Within SCAN+rVV10, gold replacing zirconium in reidite (ZrSiO4) (1 in 8) is found to have a net spin moment of the cell of 0.998 μB and a largest spin moment on one atom of 0.413 μB.